At the r2SCAN level, a (110)-oriented film of VWFe2 (about 8 Å thick, with Mn for the outermost Fe) (remark: doubtful) shows a work function of 4.9 eV. According to PBEsol, a (110)-oriented Ta3VW4 surface (P4/mmm) (6.7 Å film) has a work function of 4.8 eV. At the PBEsol level, a (100)-oriented LaAu2In2 surface (I4/mmm) (4.4 Å film) shows a work function of 4.3 eV. According to HSE06, a (110)-oriented Pd2B surface (Pnnm) (3.5 Å film) has a work function of 4.5 eV. At the PBEsol level, the (311) surface of BaSr (Fd-3m) (11.5 Å film) shows a work function of 2.5 eV. At the optPBE-vdW level, a (100)-oriented CeNi2As2 surface (P4/nmm) (8.3 Å film) shows a work function of 4.2 eV. According to HSE06, a (100)-oriented WPd2 surface (Immm) (6.9 Å film) has a work function of 4.7 eV. According to rev-vdW-DF2, the (11-20) surface of Nb2CSi (P63/mmc) (8.0 Å film) has a work function of 4.2 eV. At the PBEsol level, a (001)-oriented MoRh2 surface (Pnma) (16.4 Å film) shows a work function of 4.4 eV. At the r²SCAN+SOC level, a (010)-oriented Sc5As4Se surface (Immm) (5.4 Å film) shows a work function of 3.6 eV. According to r²SCAN+SOC, a (001)-oriented WRh2 surface (I41/amd) (5.7 Å film) has a work function of 4.9 eV. At the r2SCAN level, a (100)-oriented film of ZrCoBC (about 10 Å thick (on the ordered crystal's own axes), with Pt for the outermost Co) shows a work function of 4.6 eV. At the PBEsol level, a (10-10)-oriented SrPd2Ga surface (P63/mmc) (11.3 Å film) shows a work function of 3.4 eV. According to WC, a (10-10)-oriented film of Mo2Zn (about 12 Å thick ({211} on the underlying cubic axes), with W for the outermost Mo) has a work function of 4.2 eV. According to PBEsol, a (10-10)-oriented hexagonal triuranium octoxide surface (11.7 Å film) (remark: doubtful) has a work function of 3.6 eV. According to WC, a (10-11)-oriented film of diyttrium carbide (Y2C) (about 9 Å thick, with Sc for the outermost Y) has a work function of 2.7 eV.